Computed values

HfTi2Cu4Si4 (Imm2, No. 44), under biaxial strain of +1% in the (010) plane | r2SCAN meta-GGA | electronic density of states near the Fermi level (within about 0.4 eV): 0.482 states/eV per atom | strain energy per atom: 2.191 meV per atom | mean in-plane stress σ∥ (positive = tensile): 2.803 GPa
lithium trichlorostannate (Pm, No. 6) | HSE06 hybrid DFT | calculated min. direct gap: 4.373 eV
Ag2CdGeSSe3 (Aem2) | r2SCAN meta-GGA | cell volume per atom: 25.5 Å³/atom
Lu3Si (Pm-3m) | LAK | electronic density of states near the Fermi level (within about 0.4 eV): 1.017 states/eV per atom
Ga4Al3As7 (P1, No. 1) | HSE06@PBE | calculated energy band gap: 1.80 eV
ZrSnSe2Te2 (P-3m1, No. 164), under biaxial strain of -3% in the (0001) plane | DFT-LDA | electronic density of states near the Fermi level (within about 0.2 eV): 0.398 states/eV per atom
HfTa2NbC3 (R3m, No. 160) | MS0 (remark: doubtful: it includes the strain energy of another functional's geometry) | ΔHf: -0.54 eV/atom
Sc2NbB6 (P6/mmm) | SCAN+rVV10 | cell volume per atom: 9.6 Å³/atom
Pb4SnSe3Te2 (I4mm, No. 107), +2% biaxial (001) strain at constant perpendicular cell length | GFN1-xTB (tight binding) | strain energy per atom: 18.76 meV per atom | mean in-plane stress σ∥ (positive = tensile): 5.302 GPa
TaRh2Al (P4/mmm), -3% uniaxial strain along [110], other dimensions held | rev-vdW-DF2 | electronic density of states near the Fermi level (within about 0.2 eV): 0.487 states/eV per atom | average Fermi velocity: 6.138 10⁵ m/s | strain energy per atom: 15.00 meV per atom | applied uniaxial stress (σ > 0 for tension): -11.26 GPa
SrIrIn (Pnma, No. 62) | GGA-PBEsol | cell volume per atom: 23.1 Å³/atom
Rb2SiH6 (Fm-3m, No. 225), keeping the Cs2SiH6 lattice | GGA-PBEsol | Poisson's ratio (Hill): 0.175 | aggregate compressional wave velocity VP: 2.966 km/s | polycrystalline transverse sound velocity: 1.861 km/s | elastic Debye temperature θD: 241.6 K